DFT results

Formula  Symmetry  Case  Theory  Calculated energy band gap [eV]
VTe2  -  ultrathin sheet  PBE+D3(BJ)  0.00
Ni3Sn2BiSb  Cm  1 + 1 superlattice  PBE  0.00
GaCuCoAs  Pmn21, #31  -  r2SCAN  0.00
Bi2Se2Te  -  ultrathin sheet  PBE+D3(BJ)  1.17